Computed values

Calculations on rhombohedral Sn$_2$Au$_3$Yb$_2$ in R-3m with r2SCAN+rVV10 yield a particle elongation (Gibbs–Wulff construction) of 1, a flatness of the equilibrium crystal shape of 1.08, a percentage of total facet area from the dominant form in the equilibrium morphology of 34 %, an area-averaged γ of the equilibrium crystal shape (ECS) of 1.126 J/m², a formation energy of a 5 nm nanoparticle of -0.568 eV atom⁻¹ and a Wulff crystal sphericity of 0.96.
With r2SCAN, we obtain for tetragonal RuMnSr$_3$O$_7$ in I4mm (remark: with most of the surface rearranged) a particle elongation (Gibbs–Wulff construction) of 1, a flatness of the equilibrium crystal shape of 1.52, a percentage of total facet area from the dominant form in the equilibrium morphology of 43 %, an area-averaged γ of the equilibrium crystal shape (ECS) of 0.991 J/m², a formation energy of a 5 nm nanoparticle of -2.357 eV atom⁻¹ and a Wulff crystal sphericity of 0.87.
Calculations on monoclinic RuBiSe in P2$_1$/c with r2SCAN+rVV10 yield a particle elongation (Gibbs–Wulff construction) of 1.03, a flatness of the equilibrium crystal shape of 1.03, a percentage of total facet area from the dominant form in the equilibrium morphology of 19 %, an area-averaged γ of the equilibrium crystal shape (ECS) of 1.26 J/m², a formation energy of a 5 nm nanoparticle of -0.107 eV atom⁻¹ and a Wulff crystal sphericity of 0.94.
With r2SCAN, we obtain for orthorhombic AlCo$_2$Sc$_2$ in Immm a particle elongation (Gibbs–Wulff construction) of 1.04, a flatness of the equilibrium crystal shape of 1.22, a percentage of total facet area from the dominant form in the equilibrium morphology of 42 %, an area-averaged γ of the equilibrium crystal shape (ECS) of 1.70 J/m², a formation energy of a 5 nm nanoparticle of -0.156 eV atom⁻¹ and a Wulff crystal sphericity of 0.95.